Simulation summary

ωB97X-D3(BJ) run on transition state of the gas-phase ligand exchange Co(EtCp)2 + AlH3 → CoH(EtCp) + AlH2(EtCp), spin doublet, elementary step 1 of 2 finished: cobalt–carbon distance for the bond that the reaction cleaves = 2.08 angstrom, Mayer bond order (MBO) of the Co–C bond cleaved during the reaction = 1.44, aluminum–hydrogen distance for the bond that the reaction cleaves = 1.61 angstrom, Mayer bond order (MBO) of the Al–H bond cleaved during the reaction = 0.81, Co–H distance (bond formed in the reaction) = 2.34 angstrom, Mayer bond order of the Co–H bond formed in the reaction = 0.14